HSE06 with r2SCAN's spin-orbit shift run on bilayer with PbBi2Te4 on top of ZrSe2 finished: computed energy gap of ZrSe2 = 1.08 eV
HSE06 with r2SCAN's spin-orbit shift run on bilayer with BiOCl on top of BiOBr finished: computed energy gap of BiOBr = 3.08 eV, computed energy gap of BiOCl = 3.51 eV
HSE06 with r2SCAN's spin-orbit shift run on bilayer with CH on top of Mo0.5W0.5S2 finished: computed energy gap of Mo0.5W0.5S2 = 2.05 eV, computed energy gap of CH = 4.32 eV
HSE06 with r2SCAN's spin-orbit shift run on bilayer with GeBi2Te4 on top of In2Se3-down finished: computed energy gap of In2Se3-down = 1.50 eV
HSE06 with r2SCAN's spin-orbit shift run on bilayer with LaOI on top of BiTeI finished: computed energy gap of BiTeI = 1.17 eV, computed energy gap of LaOI = 4.50 eV
HSE06 with r2SCAN's spin-orbit shift run on bilayer with SrFI on top of CdPSe3 finished: computed energy gap of CdPSe3 = 2.37 eV, computed energy gap of SrFI = 5.42 eV
HSE06 with r2SCAN's spin-orbit shift run on bilayer with PtTeS on top of GaGeTe (remark: unreliable, as it has next to no gap) finished: computed energy gap of GaGeTe = 1.58 eV, computed energy gap of PtTeS = 1.23 eV
HSE06 with r2SCAN's spin-orbit shift run on bilayer with WTeSe on top of Mo0.5W0.5S2 finished: computed energy gap of Mo0.5W0.5S2 = 2.05 eV, computed energy gap of WTeSe = 1.49 eV
HSE06 with r2SCAN's spin-orbit shift run on bilayer with GaTe on top of ZrS3 finished: computed energy gap of ZrS3 = 2.01 eV, computed energy gap of GaTe = 2.11 eV
HSE06 with r2SCAN's spin-orbit shift run on PbO on TiNBr (remark: unreliable, as it has next to no gap) finished: computed energy gap of TiNBr = 1.60 eV, computed energy gap of PbO = 3.56 eV
HSE06 with r2SCAN's spin-orbit shift run on bilayer with GaS on top of InSe finished: computed energy gap of InSe = 2.39 eV, computed energy gap of GaS = 3.30 eV
HSE06 with r2SCAN's spin-orbit shift run on bilayer with WTe2 on top of MoSTe finished: computed energy gap of MoSTe = 1.49 eV, computed energy gap of WTe2 = 1.14 eV
HSE06 with r2SCAN's spin-orbit shift run on bilayer with Ca(OH)2 on top of WTeS finished: computed energy gap of WTeS = 1.65 eV, computed energy gap of Ca(OH)2 = 5.13 eV
HSE06 with r2SCAN's spin-orbit shift run on bilayer with SnO on top of MoSe2 finished: computed energy gap of MoSe2 = 1.79 eV, computed energy gap of SnO = 3.96 eV
HSE06 with r2SCAN's spin-orbit shift run on BN on GaS finished: computed energy gap of GaS = 3.30 eV, computed energy gap of BN = 5.65 eV
HSE06 with r2SCAN's spin-orbit shift run on bilayer with YOI on top of HfNI finished: computed energy gap of HfNI = 1.37 eV, computed energy gap of YOI = 4.44 eV
HSE06 with r2SCAN's spin-orbit shift run on BiOI on SnS finished: computed energy gap of SnS = 2.13 eV, computed energy gap of BiOI = 2.01 eV
HSE06 with r2SCAN's spin-orbit shift run on bilayer with GeI2 on top of PtTe2 finished: computed energy gap of PtTe2 = 0.646 eV, computed energy gap of GeI2 = 2.66 eV
HSE06 with r2SCAN's spin-orbit shift run on bilayer with LaOI on top of SbI3 finished: computed energy gap of SbI3 = 2.42 eV, computed energy gap of LaOI = 4.50 eV
HSE06 with r2SCAN's spin-orbit shift run on bilayer with In2Se3-down on top of phosphorene finished: computed energy gap of phosphorene = 1.55 eV, computed energy gap of In2Se3-down = 1.50 eV
HSE06 with r2SCAN's spin-orbit shift run on bilayer with WSSe on top of Mo0.25W0.75S2 finished: computed energy gap of Mo0.25W0.75S2 = 2.05 eV, computed energy gap of WSSe = 1.90 eV
HSE06 with r2SCAN's spin-orbit shift run on bilayer with WTeS on top of PtSe2 finished: computed energy gap of PtSe2 = 1.74 eV, computed energy gap of WTeS = 1.65 eV
HSE06 with r2SCAN's spin-orbit shift run on bilayer with CdBr2 on top of arsenene finished: computed energy gap of arsenene = 2.12 eV, computed energy gap of CdBr2 = 4.38 eV
HSE06 with r2SCAN's spin-orbit shift run on bilayer with PtSSe on top of PtSTe finished: computed energy gap of PtSTe = 1.23 eV, computed energy gap of PtSSe = 2.11 eV